Simulation summary

K(110)/NaTaO3(120) (orthorhombic perovskite type)
functional: r2SCAN+rVV10 with HSE06 band edges
electron barrier: -0.43 eV

cubic InSb(110) covered by TiSi2(001) (Cmcm)
functional: r2SCAN+rVV10 with HSE06 band edges
remark: this method failed a lab check: a barrier's change between two metals on one substrate
electron barrier: -0.34 eV
hole barrier: 0.43 eV

cubic RbI(110)/monoclinic ZnAs2(100)
functional: r2SCAN+rVV10
work of separation: 0.32 J/m²
shortest distance across: 2.82 Å
interface dipole: -1.17 eV

rhombohedral RbHoS2(0001) covered by trigonal BaZnO2(10-10)
functional: r2SCAN+rVV10 with HSE06 band edges
remark: 4f levels left out
valence offset (film less substrate): -0.72 eV
conduction offset (film less substrate): 0.11 eV

monoclinic Al2O3(100)/tetragonal TiAl(001)
functional: r2SCAN+rVV10
remark: carriers leaked into the film; an idealized interface; this method failed its lab check
inverse interface capacitance with frozen ions: -0.7 m²/F
added equivalent oxide thickness with frozen ions: -0.2 Å

Mo0.5W0.5Te2 on WS2
functional: r2SCAN+rVV10 with HSE06 band edges
remark: this method failed a lab check: barrier for holes
hole barrier from the lower sheet into the upper: -0.910 eV

YAs on a β-Ga2O3(100) substrate
functional: DFT (r2SCAN)
interface energy: -2.76 J/m²

I41/amd ZrSiO4(110) on R-3m LiRhO2(10-14)
functional: r2SCAN+rVV10 with HSE06 band edges
valence offset (film less substrate): -2.96 eV
conduction offset (film less substrate): 0.14 eV

PdCu3 on a GaN(000-1) substrate
functional: r2SCAN with HSE06 band edges
remark: this method failed its lab check
electron barrier: 1.65 eV
hole barrier: 1.50 eV

tetragonal Ga2AsP(100) [zincblende (110)] covered by cubic Ge(110), lattice match 3
functional: r2SCAN+rVV10 with dielectric-dependent hybrid r2SCAN band edges
remark: this method missed its lab check
valence offset (film less substrate): 0.83 eV
conduction offset (film less substrate): -0.40 eV

Cd3Y in contact with a-Al2O3
functional: DFT (r2SCAN)
remark: a learned potential made the glass
work function of the parted electrode: 3.213 eV
unrelaxed work of separation: 1.603 J/m²

Al0.75Ga0.25As/Al0.625Ga0.375As0.5625P0.4375 on AlAs0.6875P0.3125(001)
functional: HSE06 with spin–orbit coupling
electron barrier from the first layer into the second: -0.065 eV
hole barrier from the first layer into the second: 0.155 eV
calculated first layer's gap: 1.882 eV
calculated second layer's gap: 1.971 eV

Ni3Si on an InGaP2(001) substrate
functional: r2SCAN with HSE06 band edges
remark: this method failed its lab check
electron barrier: 0.93 eV
hole barrier: 0.80 eV

rhombohedral NaHoS2(0001)/tetragonal MgF2(110)
functional: r2SCAN+rVV10
work of separation: 0.42 J/m²
shortest distance across: 2.15 Å
interface dipole: -0.27 eV

HfRh on a Ge(110) substrate
functional: r2SCAN with HSE06 band edges
remark: this method failed its lab check
electron barrier: 0.52 eV
hole barrier: 0.13 eV

tetragonal ZnGeP2(101) covered by tetragonal AgAlS2(101), lattice match 3
functional: r2SCAN+rVV10 with dielectric-dependent hybrid r2SCAN band edges
remark: this method missed its lab check
valence offset (film less substrate): -0.95 eV
conduction offset (film less substrate): 0.97 eV

F-43m CdSe(100) on Fm-3m LaP(100)
functional: r2SCAN+rVV10 with HSE06 band edges
valence offset (film less substrate): -0.92 eV
conduction offset (film less substrate): 0.40 eV

P63/mmc Ti2AlN(0001) on R-3c TeO3(01-12)
functional: r2SCAN+rVV10 with HSE06 band edges
remark: this method failed a lab check: a barrier's change between two metals on one substrate
electron barrier: -0.26 eV
hole barrier: 3.40 eV

Bi(0001)/LaOCl(001) (matlockite type)
functional: r2SCAN+rVV10
remark: this method failed a lab check: a work of adhesion's change between two substrates
work of separation: 0.27 J/m²
work of adhesion (at most twice the metal's surface energy): 0.27 J/m²
contact angle: 97 degrees

cubic Rb2PbCl6(100) covered by C49 ZrSi2(010)
functional: r2SCAN+rVV10 with HSE06 band edges
remark: this method failed a lab check: a barrier's change between two metals on one substrate
electron barrier: 0.38 eV
hole barrier: 1.89 eV

ScIn3 on a BeTe(110) substrate
functional: r2SCAN with HSE06 band edges
remark: this method failed its lab check
electron barrier: 1.76 eV
hole barrier: 0.64 eV

P63/mmc Ti2AlN(0001) on Fm-3m MgO(100)
functional: r2SCAN+rVV10
remark: this method failed a lab check: work of separation
work of separation: 0.83 J/m²

orthorhombic Hf3AlN(010)/tetragonal Ca4As2O(001)
functional: r2SCAN+rVV10
remark: this method failed a lab check: work of separation
work of separation: 1.87 J/m²

junction between YLuO3 and CaTi0.25Zr0.75O3, coherently strained to (001)-oriented CaTi0.25Zr0.75O3
functional: a dielectric-dependent hybrid with spin–orbit coupling
remark: this method failed a lab check: barrier for electrons
electron barrier from the first layer into the second: -2.125 eV